{"compound": "Ta2MoBe2", "space_group": "P4/mbm", "system": "(211) surface", "method": "r2SCAN meta-GGA", "surface energy [J m-2]": 3.15}
{"compound": "Cu4TiTe4", "space_group": "P-43m, No. 215", "system": "(110) slab", "method": "r2SCAN meta-GGA", "surface energy [J m-2]": 0.47}
{"compound": "In2GeS", "space_group": "I-42d, No. 122", "system": "(211) slab", "method": "r2SCAN meta-GGA", "surface energy [J m-2]": 0.56}
{"compound": "Ag2MgGeS4", "space_group": "I-4", "system": "(101) surface", "method": "r2SCAN meta-GGA", "remark": "may be polar", "surface energy [J m-2]": 0.50}
{"compound": "perovskite GdScO3", "system": "(121) slab", "method": "r2SCAN+rVV10", "surface energy [J m-2]": 1.56}
{"compound": "Sr2Ti6O13", "space_group": "C2/m, No. 12", "system": "(401) slab", "method": "r2SCAN meta-GGA", "surface energy [J m-2]": 0.93}
{"compound": "Pt3CuAl", "space_group": "Cmcm", "system": "(010) surface", "method": "r2SCAN meta-GGA", "surface energy [J m-2]": 1.68}
{"compound": "Cu3NbTe2Se2", "space_group": "Cmm2, No. 35", "system": "(010) slab", "method": "r2SCAN+rVV10", "surface energy [J m-2]": 0.75}
{"compound": "Ba2Ru7O18", "space_group": "P-1, No. 2", "system": "(001) slab", "method": "r2SCAN meta-GGA", "surface energy [J m-2]": 0.98}
{"compound": "scheelite-type YVO4", "space_group": "I41/a, No. 88", "system": "(001) slab", "method": "r2SCAN+rVV10", "surface energy [J m-2]": 1.04}
{"compound": "As4Se3", "space_group": "Pnma", "system": "(101) surface", "method": "r2SCAN+rVV10", "surface energy [J m-2]": 0.17}
{"compound": "Sr4InO5", "space_group": "I4", "system": "(001) surface", "method": "r2SCAN meta-GGA", "surface energy [J m-2]": 0.43}